Calculated properties

amorphous InGaZnO4, O atom (of a hydroxyl; neighbours Ga at 1.86 Å (which has 4 O), Zn at 2.04 Å (4 O), Zn at 2.48 Å (5 O); H at 0.985 Å; 0.99 Å from the defect) at interstitial H (charge +1; as a hydroxyl; nearest metals Zn at 2.3 Å, Ga at 2.5 Å, Zn at 2.6 Å, Ga at 2.7 Å and Zn at 3.4 Å); r²SCAN ΔSCF (remark: a learned potential made the glass; without the cell's charged background, about 0.2 eV higher per unit of positive charge); O 1s chemical shift in binding energy, referenced to the average of all O sites in the defect-free film 1.51 eV
amorphous In-Ga-Zn oxide (In:Ga:Zn = 1:1:4), Zn atom (bonded to 4 O; 3.64 Å from the defect) at an O vacancy holding one H (charge -1; as H on metal; the missing O was bonded to 1 Ga and 2 Zn; nearest metals Zn at 1.6 Å, Zn at 1.7 Å, Zn at 2.1 Å, Zn at 2.2 Å and Zn at 3.3 Å); r²SCAN (remark: not checked against measurements; a learned potential made the glass; it may ionize in a larger cell; metals trap two of the electrons, and in HSE06 such forms are almost never as stable as charge +1; includes a lasting rearrangement of the glass; without the cell's charged background, about 0.2 eV higher per unit of positive charge; with the core hole its sign may differ); initial-state chemical shift of the Zn 1s binding energy from its mean in the defect-free film 0.16 eV; initial-state Zn 1s core-level binding energy shift relative to the same atom in the defect-free structure -0.16 eV
amorphous In-Ga-Zn-O (In:Ga:Zn = 3:1:2), hydroxyl's O at interstitial H (charge +1); r²SCAN ΔSCF (remark: a learned potential made the glass; without the cell's charged background, about 0.2 eV higher per unit of positive charge; some sites aren't minima in HSE06; some sites include a lasting rearrangement of the glass); O 1s BE shift vs. the defect-free film's O mean (average of 22 sites) 1.50 eV; XPS binding-energy shift of O 1s from the oxygen average in the defect-free film (lowest value among 22 sites) 0.76 eV; maximum ΔEB(O 1s) over 22 sites, referenced to the mean for O in the defect-free film 2.06 eV; avg. ΔBE(O 1s) (3 sites bonded to 2 In, vs. mean O BE of the defect-free film) 1.44 eV; ΔEB(O 1s) averaged over the 7 sites with a first coordination shell of 2 In and 1 Zn, measured from the mean O value in the film without defects 1.51 eV; avg. ΔBE(O 1s) (5 sites bonded to 3 In, vs. mean O BE of the defect-free film) 1.56 eV
HF-aided reaction of liquid water with SiH2(SiH3)-F (a cluster model of silicon after a halogen etch) that breaks the Si-F bond, 3 further explicit waters, etchant at 1 mol/L, associative path; PBE0-D3(BJ)/SMD//B3LYP-D4 (remark: this method missed its lab check); largest free energy barrier at 25 °C measured from the reactants or any preceding minimum 59.0 kJ mol⁻¹; log₁₀(k_TST/s⁻¹) per bond (25 °C, [etchant] = 1 M) 2.5
disordered RuO2 layer on Ru(0001), with 3.8 OH per nm² (a model of ruthenium's native oxide), reaction O-[C3H9Si]* + Ru(EtCp)2 → O-Ru(EtCp)* + [C3H9Si]EtCp (Ru(EtCp)2 = bis(ethylcyclopentadienyl)ruthenium) at a full inhibitor layer of (dimethylamino)trimethylsilane (bound by SiMe3(NMe2) + H* → SiC3H9* + C2H7N; 2.5 per nm²), 1.57 nm² cell, gas at 10 Pa; transition-state theory on rev-vdW-DF2//r²SCAN+rVV10 (remark: not checked against measurements; from a constrained structure, not a true saddle; its electronic state is in doubt; one patch of a glass that a learned potential made; with estimated vibrations); log10(k/s⁻¹) from the adsorbed state at 250 °C -29.9
amorphous In-Zn oxide (In:Zn = 1:5), O atom (bonded to 4 Zn; 3.72 Å from the defect) at interstitial H (charge -1; as a hydroxyl; nearest metals Zn at 2.4 Å, Zn at 2.5 Å, Zn at 2.5 Å, Zn at 2.5 Å and Zn at 2.6 Å); HSE06 on r²SCAN geometries (remark: such values missed their lab check; a learned potential made the glass; it may ionize in a larger cell; metals trap two of the electrons, and in HSE06 such forms are almost never as stable as charge +1); ¹⁷O quadrupole coupling constant (C_Q) 2.77 MHz
adsorbed SiH2Cl2 on Mo(110); detailed balance with unit sticking on optB88-vdW//rev-vdW-DF2 (remark: the same calculation in rev-vdW-DF2 missed its lab check on binding energies; some starts fell apart, so it may be short-lived); log10 k_des (s⁻¹) at 200 °C -9.1; log10 k_des (s⁻¹) at 300 °C -4.7; log10 k_des (s⁻¹) at 400 °C -1.5
SiCl adlayer on Si-terminated NbSi2(10-12), 1.53 nm² cell; RPBE//rev-vdW-DF2 (remark: not checked against measurements; the surface itself rearranges; at best metastable in rev-vdW-DF2); average formation energy per adsorbate at a coverage of 11.1 nm⁻², relative to gas-phase SiH4, HCl and H2 -0.23 eV
amorphous SiO2 with 4.1×10¹⁴ OH/cm², HfI4 adsorbed on a full inhibitor layer of acetic acid (bound by AcOH + OH* → C2H3O2* + H2O; 3.4 per nm²), less one molecule per cell,, 1.45 nm² cell; transition-state theory on rev-vdW-DF2//r²SCAN+rVV10 (remark: not checked against measurements; one patch of a glass that a learned potential made; the slab has a lower form; with estimated vibrations); Arrhenius activation energy of molecular desorption at 250 °C 1.15 eV; log10 of the rate coefficient for molecular desorption in s⁻¹ at 150 °C 4.5; log10 of the rate coefficient for molecular desorption in s⁻¹ at 250 °C 7.2; log10 of the rate coefficient for molecular desorption in s⁻¹ at 350 °C 8.9
polar Pca2₁ HfO2 containing Ba on 3.12% of cation sites together with compensating O-site vacancies on 1.56% of O sites, (111) film at +2% biaxial strain, one quasi-random Hf31BaO63 cell, uniform polarization reversal with oxygen crossing the cation planes, through Pbcm; r²SCAN+rVV10; average anion displacement relative to the cations 0.725 Å; effective charge per anion over the polarisation reversal path -2.05 e
an isolated pair of neutral Ba and Au atoms, lowest electronic state found, spin-unrestricted; scalar-relativistic Hartree-Fock (remark: unlike r2SCAN's); number of spin-up minus spin-down electrons with the atoms 0.7 Å apart 5
bare C54-TiSi2(001), C atom (in C2H6NSn; bonded to 3 H and N) of reacted Sn(NMe2)4 (split into C2H6NSn (on Si and Ti), 2 × C2H6N (on Ti) and C2H6N (on Si)), coverage 0.64 per nm²; r²SCAN ΔSCF on r²SCAN+rVV10 geometries (remark: not checked against measurements; the thin slab distorts; the surface is metastable, as it has a lower form; other products may be lower; the hole is probably overscreened in this small cell; a charge-transfer final state, so the main line may lie higher); Fermi-referenced carbon 1s binding energy plus the adsorbate-free surface's work function, minus the 1s binding energy of carbon bonded to 3 H and N in gaseous Sn(NMe2)4 -1.19 eV; final-state (screening) part of the C 1s shift (relative to C bonded to 3 H and N in gaseous Sn(NMe2)4, after adding the adsorbate-free surface's work function) -1.66 eV
gas-phase reaction Ta(NEt)Me3 → Ta(NEt)Me2 + Me; a collision-limit estimate on CCSD(T)//PBE0-D3(BJ) (remark: not checked against measurements); log10 of the upper-bound first-order rate constant (s⁻¹) in the high-pressure limit at 200 °C -19.2; log10 of the upper-bound first-order rate constant (s⁻¹) in the high-pressure limit at 300 °C -12.7; log10 of the upper-bound first-order rate constant (s⁻¹) in the high-pressure limit at 400 °C -8.2
Ru(0001) (clean surface), reaction Ru(EtCp)2 → C14H17Ru* + H* (by C-H scission; Ru(EtCp)2 = bis(ethylcyclopentadienyl)ruthenium) at a full inhibitor layer of trichloro(propyl)silane (bound by Si(nPr)Cl3 → SiC3H7Cl* + 2 Cl*; 1.3 per nm²), 1.57 nm² cell, gas at 10 Pa; transition-state theory on rev-vdW-DF2//r²SCAN+rVV10 (remark: not checked against measurements; from a constrained structure, not a true saddle; the inhibitors move aside, over an unknown barrier; with estimated vibrations); base-10 logarithm of the per-site net rate in s⁻¹ at 150 °C, assuming no competing reactions 4.2; base-10 logarithm of the per-site net rate in s⁻¹ at 250 °C, assuming no competing reactions 4.1; base-10 logarithm of the per-site net rate in s⁻¹ at 350 °C, assuming no competing reactions 4.1
the reaction CHC* → CH* + C* on Si-terminated MnP-type RhSi(011) (axes b < a < c); harmonic transition-state theory on rev-vdW-DF2 (remark: this method missed its lab check on barriers); log10 k_fwd (s⁻¹) at 200 °C -14.7; log10 k_fwd (s⁻¹) at 300 °C -9.8; log10 k_fwd (s⁻¹) at 400 °C -6.4; log10 of the site-normalized backward rate constant in s⁻¹ at unit coverages, 300 °C 3.1
unimolecular decomposition RuH2F⁻ → H⁻ + RuHF in vacuum; ωB97M-V//ωB97X-D3(BJ) (remark: not checked against measurements; a ground state's spin is unsure); dissociation energy D_0 3.76 eV